ωB97M-V/SMD//B3LYP-D4 with no outer waters predicts that [Hg(C$_2$O$_4$)$_2$(H$_2$O)$_2$]²⁻(aq) (distorted square pyramidal, singlet, ligand bound by 3 carboxyl O; ligand, in any protonation state: oxalate) has an IAO net charge q(Hg) of 1.43 e, a mean intrinsic atomic orbital charge per oxalate ligand of -1.74 e, an IAO charge per coordinated H2O (avg.) of 0.03 e and an IAO charge on the most positive H of 0.423 e.